1. p(2×2)-reconstructed Si(100) slab (initially adsorbate-free, tilted dimers) with HBr added at an areal density of 6.8 nm⁻², recoil ejection of Br from the surface, primary knock-on atom Br in the topmost position, 1 Br–Si bond to the slab, directed along the normal toward vacuum, 1.18 nm² cell, 0 K: r2SCAN molecular dynamics (remark: not checked against measurements; may be off, as the trajectory didn't conserve energy well) estimated outward kinetic energy of the ejected Br2(SiH) after a recoil of 4.076 eV 0.07 eV